Simulation summary

orthorhombic Ga2SbP2As (Imm2, orthorhombic)
functional: PBE+D3(BJ)
calculated energy band gap: 0.0 eV

ScTeCl, 2D sheet, uniaxially strained by -1% along a shortest lattice vector
functional: HSEsol
calculated energy band gap: 3.0 eV

Au5Pd3Sn8 (P-3m1), +1.5% biaxial strain in the (0001) plane, other dimensions held
functional: WC
calculated energy band gap: 0.0 eV

trigonal MgCd2ZnO4 (P3m1, trigonal), -1.2% isotropic strain within the (10-10) plane
functional: HSE06
calculated energy band gap: 1.5 eV

Cs2ScTlCl6 (Fm-3m), +1.6% biaxial strain in the (001) plane, other dimensions held
functional: HSE06
calculated energy band gap: 4.7 eV

trigonal AlB5N6 (P3m1, trigonal), +2% [1-100] uniaxial strain
functional: r2SCAN+D3(BJ)
calculated energy band gap: 4.0 eV

In5AlP6 (P-4m2), +1.2% uniaxial strain along [001]
functional: HSE06@PBE
calculated energy band gap: 1.4 eV

trigonal NbMoSSe3 (P3m1, trigonal), +1% isotropic strain within the (0001) plane
functional: rSCAN
calculated energy band gap: 0.0 eV